Computed values

Q: What does GGA-PBEsol give for Mo5Fe3Ni2 [Cm] (at 10 GPa)?
A: The cell volume per atom is 12 Å³ per atom.

Q: What does DFT-LDA give for Ag6CdAl [P4/mmm, No. 123]?
A: The formation energy is -0.1 eV atom⁻¹.